At the r²SCAN+rVV10 level, 6L WS$_2$ with AbA-BcB-CaC-AbA-BcB-AbA stacking (sites lettered from the bottom, anions in capitals) (remark: not checked against measurements) shows a contribution of layer 6 from the bottom to the valence band maximum of 9 %, an energy of the conduction band bottom at K with the top-side vacuum level set to zero of -4.154 eV, a proportion of the conduction-band-edge state localised in layer 1 from the bottom of 100 %, a proportion of the conduction-band-edge state localised in layer 2 from the bottom of 0.00 %, a proportion of the conduction-band-edge state localised in layer 3 from the bottom of 0.00 % and a proportion of the conduction-band-edge state localised in layer 4 from the bottom of 0.00 %. According to r²SCAN+rVV10, a 6-layer MoS$_2$ stack with AbA CaC AbA BcB AbA BcB stacking (sites lettered from the bottom, anions in capitals) (remark: not checked against measurements) has a contribution of layer 6 from the bottom to the valence band maximum of 5 %, an energy of the conduction band bottom at K with the top-side vacuum level set to zero of -4.499 eV, a proportion of the conduction-band-edge state localised in layer 1 from the bottom of 0.00 %, a proportion of the conduction-band-edge state localised in layer 2 from the bottom of 100 %, a proportion of the conduction-band-edge state localised in layer 3 from the bottom of 0.00 % and a proportion of the conduction-band-edge state localised in layer 4 from the bottom of 0.00 %.